Computed values

Within AFQMC on cohesion (with the RPA's size correction), AlSiTe3 (space group R-3) is found to have a cohesive energy by AFQMC of 3.45 eV per atom and a share of the cohesive energy that comes from correlation of 50 %.
Within AFQMC on cohesion (with the RPA's size correction), Ga2SnTe (space group I-42d) is found to have a cohesive energy by AFQMC of 3.11 eV per atom and a share of the cohesive energy that comes from correlation of 49 %.